Computed values

- CsIrO2 (P-3m1): PBEsol ε(0) 15.3
- Be4Se3O (P-43m): LDA ε(0) 9.5
- MgCd2S3 (P-3m1), +4.5% biaxial strain parallel to (0001): r2SCAN+D3(BJ) ε(0) 30.1
- BaLa2SnO6 (R3), -3% uniaxial strain along [0001]: r2SCAN ε(0) 18.1